Ba2Ge (Pnma) | r²SCAN | enthalpy of formation: -0.64 eV per atom
CsSn2GeSb3 (Pnma) | HSE06 | enthalpy of formation: -0.18 eV per atom